Simulation summary

Task: estimate the hybrid DFT (HSE06) result for the (11$\bar{2}$0) facet of As1 La1 S1 Sr1 (R3m) (film thickness 4.3 Å).
Answer: calculated minimum vertical band gap 2.316 eV

Q: What does MS-PBEl give for a (010) slab of Mo1 Ta1 W2 (about 11 Å thick, orientation given in the ordered crystal's axes, with niobium in place of the outermost molybdenum)?
A: The density of electronic states g(E) within roughly 0.2 eV on either side of the Fermi level is 0.679 states/eV per atom.

Task: estimate the hybrid DFT (HSE06) result for Ag1 Ir1 Sc2 (Fm$\bar{3}$m).
Answer: density of electronic states g(E) within roughly 0.2 eV on either side of the Fermi level 0.431 states/eV per atom and average Fermi velocity 5.976 10⁵ m/s

Task: estimate the DFT (r2SCAN) result for a germanium-on-arsenic substitution (Ge$_\text{As}$) (next to 4 Al) in ordered Ga$_{0.5}$Al$_{1.5}$NAs (P3m1) (1 in every 8 substituted).
Answer: lattice parameter a 3.533 angstrom, c lattice constant 11.98 angstrom, average bond length at the dopant site (4 nearest neighbors) 2.395 angstrom and change in average atomic volume -0.317 %

Task: estimate the hybrid DFT (HSE06) result for the (100) facet of Cu2 Ga2 Y1 (P4/nmm) (film thickness 8.1 Å).
Answer: calculated E$_g$ 0.00 eV

Q: What does DFT (r2SCAN) give for In3Ga3N5As (Cm)?
A: The lattice parameter a is 13.12 angstrom, the b-axis length is 3.447 angstrom, the c lattice constant is 8.412 angstrom, the ρ is 6.369 g/cm³, the mean nearest-neighbour (NN) spacing is 2.067 angstrom and the β angle of the conventional unit cell is 106.8 °.

Q: What does DFT (r2SCAN) give for the (100) facet of Al3 Ge2 Sc2 (C2/m) (film thickness 4.8 Å)?
A: The mean nearest-neighbour (NN) spacing is 2.702 angstrom, the slab thickness d between the centres of the outermost atoms is 3.473 angstrom and the smallest interatomic separation is 2.649 angstrom.

Q: What does DFT-PBEsol give for a neutral iridium vacancy (V$_\text{Ir}$) (site 1 of 2) in Fe1 Ir6 W1 (P4/mmm) (supercell size: 32 atoms, reference: pure elements)?
A: The defect formation enthalpy ΔH$_f$ is 2.98 eV.

Q: What does DFT (r2SCAN) give for a zirconium-on-titanium substitution (Zr$_\text{Ti}$) in In1 Nb1 Ti2 (Fm$\bar{3}$m) (1 in every 16 substituted)?
A: The energy of substitution is 0.25 eV.

Q: What does hybrid DFT (HSE06) give for an ultrathin sheet of P1 S2 Se1 Zn1?
A: The electron affinity is 3.51 eV.

Task: estimate the PET-OMAD-S (machine-learned potential) result for a lanthanum-on-tantalum substitution (La$_\text{Ta}$) in 2H-TaS$_2$ (1 in every 8 substituted) (remark: doubtful: it includes the strain energy of another functional's geometry).
Answer: energy of substitution 1.54 eV

Q: What does r2SCAN+D3(BJ) give for Nb1 S2 Se2 W1 (C2/m)?
A: The density of electronic states g(E) within roughly 0.4 eV on either side of the Fermi level is 0.458 states/eV per atom.

Task: estimate the hybrid DFT (HSE06) result for the (010) facet of Co1 Ti1 (Pnma) (film thickness 12.2 Å).
Answer: E$_{vac}$ − E$_F$ 4.44 eV

Q: What does r2SCAN+SOC give for the (101) surface of Au2Sn (I4/mmm) (6.8 Å film)?
A: The density of electronic states g(E) within roughly 0.2 eV on either side of the Fermi level is 0.344 states/eV per atom.

Task: estimate the DFT-PBEsol result for a silicon-on-germanium substitution (Si$_\text{Ge}$) in Ge1 Mo1 O8 Y2 (I$\bar{4}$) (1 in every 4 substituted).
Answer: energy of substitution -3.03 eV

Q: What does DFT-PBEsol give for a chlorine-on-sulfur substitution (Cl$_\text{S}$) (4-fold site) in As1 Na1 S2 (Cc) (1 in every 16 substituted)?
A: The energy of substitution is -0.02 eV.